Computed values

formula; symmetry; theory; result
LaAuAl2; Cmcm; r²SCAN; "interband ε2 (0.5 eV) 20; interband ε2 (0.75 eV) 26; interband ε2 (1 eV) 29; interband ε2 (1.25 eV) 38; interband ε2 (1.5 eV) 30; interband ε2 (2 eV) 30"
orthorhombic GaPdEr; Pnma, orthorhombic; r²SCAN; "interband ε2 (3 eV) 9.0; interband ε2 (5 eV) 7.5"
hexagonal Al3Pd2Ca; P6/mmm, hexagonal; r²SCAN; "interband ε2 (3 eV) 6.8; interband ε2 (5 eV) 7.4"
orthorhombic Ir3TiSc2; Cmmm, orthorhombic; r²SCAN; "interband ε2 (0.5 eV) 62; interband ε2 (0.75 eV) 31; interband ε2 (1 eV) 26; interband ε2 (1.25 eV) 21; interband ε2 (1.5 eV) 21; interband ε2 (2 eV) 17"